With DD-PBE0 on HSE06 geometries, we obtain for S on O's site next to a vacancy of O in monoclinic HfO2 (P21/c) (charge +1, spin 1/2, on the O site with 3 Hf at a mean 2.08 Å and the O site with 3 Hf at a mean 2.08 Å, about C1 symmetry) an integrated spin density summed over all Hf sites of 0.62 electrons, an integrated spin density summed over all O sites of 0.30 electrons and an integrated spin density summed over all S sites of 0.08 electrons.